Simulation summary

## monoclinic Br6Ge2Mn in #12
r2SCAN+U+rVV10 shifted to the HSE06 gap results
absorption threshold for vertical transitions at α = 1 μm⁻¹: 3.39 eV
calculated absorption onset energy minus bandgap: 0.19 eV
absorption threshold for vertical transitions at α = 10 μm⁻¹: 3.85 eV
direct optical absorption coefficient α at λ = 589 nm: 0.00 per μm
ideal solar cell efficiency η (thickness L = 0.5 μm, direct absorption): 1.7 %

## monoclinic Ce2N7P3 in #15
r2SCAN shifted to the HSE06 gap results
absorption threshold for vertical transitions at α = 1 μm⁻¹: 3.20 eV
calculated absorption onset energy minus bandgap: 0.08 eV
absorption threshold for vertical transitions at α = 10 μm⁻¹: 3.34 eV
direct optical absorption coefficient α at λ = 589 nm: 0.00 per μm
ideal solar cell efficiency η (thickness L = 0.5 μm, direct absorption): 2.7 %

## hexagonal perovskite Ba5Nb4O15
r2SCAN shifted to the HSE06 gap results
absorption threshold for vertical transitions at α = 1 μm⁻¹: 4.56 eV
calculated absorption onset energy minus bandgap: 0.41 eV
absorption threshold for vertical transitions at α = 10 μm⁻¹: 4.78 eV
direct optical absorption coefficient α at λ = 589 nm: 0.00 per μm
ideal solar cell efficiency η (thickness L = 0.5 μm, direct absorption): 0.0 %

## monoclinic C4H4Al2Br6N2 in #14
r2SCAN+rVV10 shifted to the HSE06 gap results
absorption threshold for vertical transitions at α = 1 μm⁻¹: 3.13 eV
calculated absorption onset energy minus bandgap: 0.09 eV
absorption threshold for vertical transitions at α = 10 μm⁻¹: 3.50 eV
direct optical absorption coefficient α at λ = 589 nm: 0.00 per μm
ideal solar cell efficiency η (thickness L = 0.5 μm, direct absorption): 3.2 %